r2SCAN+rVV10 run on a free-standing (001) film of 8 cation layers cut from polar orthorhombic (Pca21) Hf0.5Zr0.5O2, polar axis c, Hf and Zr in alternate planes, with 1 × (OH⁻ added on the positive face and H⁺ added on the negative face) per 26 Å² cell (remark: not checked against measurements) finished: spacing between cation layers 1 and 2 (counted from the polarization's positive face) = 2.431 Å, spacing between cation layers 2 and 3 (counted from the polarization's positive face) = 2.515 Å, spacing between cation layers 3 and 4 (counted from the polarization's positive face) = 2.519 Å, spacing between cation layers 4 and 5 (counted from the polarization's positive face) = 2.526 Å, spacing between cation layers 5 and 6 (counted from the polarization's positive face) = 2.524 Å, spacing between cation layers 6 and 7 (counted from the polarization's positive face) = 2.542 Å
RPBE run on O3≡Ge• dangling bond near the GeO2/Ge(001) interface, 3.7 Å into the amorphous GeO2 from interface 2, total charge 0, reaction: Ge• + H2 → Ge-H + H (remark: one path at one site in one model; not checked against measurements) finished: forward barrier = 1.56 eV, reverse barrier = 0.18 eV, reaction energy (final less initial state) = 1.37 eV
r2SCAN+rVV10 run on Cl2 adsorbed on TiN(111), with a full layer of O in the places of the next N, coverage 1.08 per nm², intact (remark: not checked against measurements; an idealized termination; at best metastable, as a reacted form is lower in r2SCAN+rVV10) finished: adsorption energy (negative if bound) = -0.25 eV
B3LYP-D4/C-PCM with 12 explicit outer waters run on [Co(NH3)(H2O)5]³⁺ in aqueous solution, octahedral, singlet finished: mean bond length from Co to ammonia = 1.929 Å, mean bond length from Co to water = 1.926 Å, number of hydrogen bonds donated to the outer waters = 10, number of hydrogen bonds accepted from the outer waters = 1